First-principles data

crystal	space group	theory	off-diagonal share of the lattice thermal conductivity at 300 K from r2SCAN Boltzmann transport [%]	highest-to-lowest directional ratio of lattice thermal conductivity κ_l at 300 K obtained by solving the BTE with r2SCAN force constants	minimum principal component of κ_ph(300 K) from the BTE at the r²SCAN level [W m-1 K-1]	average relative linewidth ⟨Γ/ω⟩ at 300 K from the r2SCAN phonon Boltzmann equation [%]	average κ_lat (r2SCAN+vdW, 300 K) [W m-1 K-1]
GeSe2	C2/c	Boltzmann equation in r2SCAN+rVV10	2.33	15.61	0.75	1.65	4.42